DFT results

1. In2SbBi [I-42d]: r²SCAN lattice parameter along the a axis 6.660 Å, lattice parameter c 13.30 Å, density 6.309 g cm⁻³, mean nearest-neighbour distance 2.866 Å, minimum interatomic distance 2.849 Å
2. YPdZn (101̄0) [#189], film 6.2 angstroms in thickness: HSE calculated bandgap 0.0 eV
3. SrGeOSe₂ (100) [#19], film 7.0 angstroms in thickness: HSE calculated bandgap 3.3 eV; vs measured: bulk SrGeOSe2 (orthorhombic, P212121): band gap 3.16 eV
4. Ga₃Al₂P₂As₃ [#5], substitutional Ge on the Ga site (Ge_Ga) (next to 2 As and 2 P), 16.7% Ge substitution: HSE calculated widest band gap in the vicinity of the Fermi level 1.684 eV, calculated HOMO-LUMO gap 0.000 eV
5. Mg₄Pd₃In [#123], neutral Mg-on-In antisite (Mg_In), vs. pure elements, 32 atoms/cell: SCAN (remark: doubtful: it includes the strain energy of another functional's geometry) formation energy 0.2 eV
6. Cu₂ZnSiSe₄ [#31], substitutional Cr on the Si site (Cr_Si), site fraction 1/4: PBEsol+DMFT largest lasting magnetic moment of any d shell in the paramagnetic regime 2.935 μB, largest equal-time local magnetic moment of any d shell 3.259 μB
7. Ti₂TaSi₂ (101) [#127], film 9.0 angstroms in thickness: MS1 WF 3.8 eV
8. TiSe₂, (001) film, thickness: approx. 8 Å: GGA-PBEsol lattice parameter along the a axis 7.103 Å, unit-cell parameter b 7.103 Å, mean nearest-neighbour distance 2.456 Å, thickness between the outermost atoms 5.451 Å
9. YAg₈ (101) [#139], film 7.6 angstroms in thickness: SCAN+rVV10 WF 4.1 eV
10. YAu2Al2 [I4/mmm], neutral Y vacancy, 25-atom cell: GGA-PBEsol DOS near EF (about ±0.4 eV) 0.493 states/eV per atom
11. NbRu₃Si₂ [#123], substitutional Ni on the Ru site (Ni_Ru) (13-fold site), site fraction 1/12: optB88-vdW DOS near EF (about ±0.4 eV) 0.499 states/eV per atom
12. RaMg₂S₃ (010) [#71], film 5.2 angstroms in thickness: HISS calculated bandgap 4.3 eV
13. Zr₂TiSn₂Se₁₀ [#12]: N12 (remark: doubtful: it includes the strain energy of another functional's geometry) E_form -0.8 eV per atom
14. SnGe₃S₂Se₂ (112̄0) [#160], film 9.8 angstroms in thickness: HSE calculated bandgap 0.9 eV
15. Sc₄Au₂CuGa (112̄0) [#166], film 9.4 angstroms in thickness: GGA-PBEsol surface energy σ 1.3 J m-2
16. Sc₂Ni₂O₇ [#227]: HSE calculated widest band gap in the vicinity of the Fermi level 2.070 eV, calculated HOMO-LUMO gap 2.070 eV